We ran r2SCAN+rVV10 on a 2D form of Hf$_2$ZrTiS$_8$ [P2/m] (2-layer slab) and found that its ionization potential is 6.57 eV.
When InGaSb$_2$(11$\bar{2}$0) [P3m1] (thickness t = 6.8 Å) is calculated with HSE06, the ionization potential is 5.29 eV.
When the (010) surface of Ge3STe2 [Cm] (6.1 Å film) is calculated with PBEsol, the ionization potential is 4.74 eV.
When the (110) surface plane of cubic diamond (C) (7.5-Å-thick slab passivated with hydrogen) is calculated with PBE, the ionization potential is 3.22 eV.